First-principles data

Hf2S(0001) (P6_3/mmc) contact to KHoS2(10-14) (R-3m), fit 4; r2SCAN+rVV10 with HSE06 band edges (remark: this method failed a lab check: a barrier's change between two metals on one substrate; 4f levels left out); Schottky barrier height for electrons 0.253 eV; Schottky barrier height for holes 2.93 eV
Ga0.8Y0.2O1.5 in contact with GaN; r2SCAN with hybrid band edges (remark: a learned potential made the glass; this method failed a lab check: barrier for electrons); conduction band step from GaN to Ga0.8Y0.2O1.5 0.724 eV
Nb(110) (Im-3m) contact to Ca4P2O(001) (I4/mmm), fit 2; r2SCAN+rVV10 with HSE06 band edges (remark: this method failed a lab check: a barrier's change between two metals on one substrate); Schottky barrier height for electrons 0.0553 eV; Schottky barrier height for holes 1.98 eV
Ca2SiO4(100) (Pnma)/CaCl2(010) (Pnnm); r2SCAN+rVV10; ideal work of separation (W_sep) 1.02 J/m^2; d_min (film–substrate) 2.26 angstrom; interface dipole potential step ΔV -2.43 eV
NbAs(001) (I4_1md) contact to BaSnO3(110) (Pm-3m); r2SCAN+rVV10 with HSE06 band edges (remark: this method failed a lab check: a barrier's change between two metals on one substrate); Schottky barrier height for electrons -0.728 eV; Schottky barrier height for holes 3.31 eV
Y3Ge4(001) (Cmcm)/Bi2O2Te(101) (I4/mmm); r2SCAN+rVV10 (remark: this method failed a lab check: work of separation); ideal work of separation (W_sep) 1.25 J/m^2
P63/mmc MoSe2(0001) on P-3m1 BaMg2Sb2(0001); r2SCAN+rVV10 with HSE06 band edges; valence band step from BaMg2Sb2 to MoSe2 -0.945 eV; conduction band step from BaMg2Sb2 to MoSe2 -0.710 eV
P-4m2 Ga2AsP(100) [zincblende (110)] on P-43m Cu3TaSe4(110); r2SCAN+rVV10; ideal work of separation (W_sep) 0.869 J/m^2; d_min (film–substrate) 2.20 angstrom; interface dipole potential step ΔV 0.293 eV
ScAs(100) (Fm-3m)/TiN(100) (Fm-3m), fit 2; r2SCAN+rVV10; ideal work of separation (W_sep) 0.943 J/m^2; d_min (film–substrate) 2.55 angstrom; work function difference (ScAs minus TiN) 1.47 eV
Ni(100) (Fm-3m)/Ba2OTe(001) (P4/nmm); r2SCAN+rVV10 (remark: this method failed a lab check: work of separation); ideal work of separation (W_sep) 1.10 J/m^2
Sc3Si5/ZnS(001) contact; DFT (r2SCAN); interfacial energy γ -0.810 J/m^2
SrO(100) (Fm-3m) grown on SrCO3(101) (Pnma); r2SCAN+rVV10 with HSE06 band edges; valence band step from SrCO3 to SrO 1.53 eV; conduction band step from SrCO3 to SrO -0.102 eV
GeO2(10-11) (P3_121) grown on HgCdO2(11-1) (C2/m); r2SCAN+rVV10 with HSE06 band edges; valence band step from HgCdO2 to GeO2 -2.14 eV; conduction band step from HgCdO2 to GeO2 1.44 eV
Ti0.7Nb0.3O2.15 in contact with GaN; r2SCAN with hybrid band edges (remark: a learned potential made the glass); valence band step from Ti0.7Nb0.3O2.15 to GaN 1.14 eV
PbSe(100) (Fm-3m)/GeS(100) (Pnma), fit 2; r2SCAN+rVV10; ideal work of separation (W_sep) 0.445 J/m^2; d_min (film–substrate) 3.18 angstrom; interface dipole potential step ΔV -0.223 eV
Cr(110) (Im-3m) contact to HfS3(001) (P2_1/m); r2SCAN+rVV10 with HSE06 band edges (remark: this method failed a lab check: a barrier's change between two metals on one substrate); Schottky barrier height for electrons 0.139 eV; Schottky barrier height for holes 1.80 eV
CF on PbBi2Te4; HSE06 with r2SCAN's spin-orbit shift; calculated band gap E_g of CF 4.91 eV
Ga0.4375In0.5625As/Al0.375In0.625As on a (001) In0.5Al0.5As substrate; HSE06 + SOC; conduction band step from Ga0.4375In0.5625As to Al0.375In0.625As 0.373 eV; valence band step from Al0.375In0.625As to Ga0.4375In0.5625As 0.175 eV; calculated band gap E_g of Ga0.4375In0.5625As 0.605 eV; calculated band gap E_g of Al0.375In0.625As 1.15 eV
RbI(100) (Fm-3m)/GaAs(110) (F-43m); r2SCAN+rVV10; ideal work of separation (W_sep) 0.204 J/m^2; d_min (film–substrate) 2.80 angstrom; interface dipole potential step ΔV -0.784 eV
Ta5N6(0001) (P6_3/mcm)/NdCd(111) (Pm-3m); r2SCAN+rVV10; ideal work of separation (W_sep) 3.29 J/m^2; d_min (film–substrate) 2.58 angstrom; work function difference (Ta5N6 minus NdCd) 1.35 eV
SrO(100) (Fm-3m) grown on Sr3BiN(110) (Pm-3m), fit 2; r2SCAN+rVV10 with HSE06 band edges; valence band step from Sr3BiN to SrO -3.24 eV; conduction band step from Sr3BiN to SrO 0.814 eV
R-3m TlBiTe2(0001) on F-43m GaAs(111)A, fit 2; r2SCAN+rVV10; ideal work of separation (W_sep) 0.284 J/m^2; d_min (film–substrate) 2.92 angstrom; interface dipole potential step ΔV -0.345 eV
HfO2(10-1) (P2_1/c) grown on La2O2Se(01-11) (P-3m1); r2SCAN+rVV10 with HSE06 band edges; valence band step from La2O2Se to HfO2 -1.27 eV; conduction band step from La2O2Se to HfO2 1.14 eV
Cu2SiS3(010) (Cc)/LiI(110) (Fm-3m), fit 2; r2SCAN+rVV10; ideal work of separation (W_sep) 0.317 J/m^2; d_min (film–substrate) 2.42 angstrom; interface dipole potential step ΔV 0.634 eV